Computed values

AlYSi₂O₇ (space group C2); SG4; hole mass (harmonic mean over directions): 2.482 m_e
MoW₂Si₆ (space group Fmmm); PBEsol; resistivity at 300 K: 12 μΩ cm